Calculated properties

Mn2Ir3Al3 (P4/mmm) was studied in r2SCAN, where its total magnetic moment per atom equals 0.00 μB/atom. the TiWMn2(211) surface (Fm-3m) (nonmagnetic calculation) was studied in r2SCAN, where its work function equals 3.88 eV. Within r2SCAN, MnAu6Zn (P4/mbm) is found to have a density of 16.07 g/cm³, a ΔE vs. competing phases of 11 meV per atom, an atomization energy per atom of 3.34 eV per atom and a DOS at the Fermi level of 0.21 per eV per atom. KCuCl2F (P-1) was studied in r2SCAN (remark: the magnetic order is undecided), where its max. atomic moment equals 0.63 μ_B, its net magnetization equals 0.00 T and its energy of the lowest non-ferromagnetic order relative to the ferromagnetic state equals -0.3 meV per magnetic atom. Within r2SCAN, the (105) surface of Mn2Co2Al3 (I4/mmm) is found to have a γ_surf of 2.09 J/m². Ni2FeNbO6 (R3) was studied in PBE0, where its mean atomic volume equals 10.4 Å³/atom. TaSiO4 (Pnma) was studied in r2SCAN, where its enthalpy of formation equals -2.86 eV per atom. Within r2SCAN, NdZr3Ta2 (P21/c) (remark: 4f moments left out) is found to have a total magnetic moment per atom of 0.00 μB/atom. Cu2CdMn(AsO4)2 (C2/m) was studied in r2SCAN+U, where its bulk modulus K equals 122 GPa. Within r2SCAN, Mg5O3 (P4/nmm) is found to have an enthalpy of formation of -2.20 eV per atom. Within DD-RSH-CAM with spin-orbit coupling, rubidium hexafluorogermanate (Cc) is found to have a calculated energy by which the lowest direct gap exceeds the band gap with the DD-RSH-CAM functional of 0.00 eV. Within r2SCAN, Zr2GeN4 (Pbam) is found to have a calculated direct gap Eg^dir of 0.19 eV.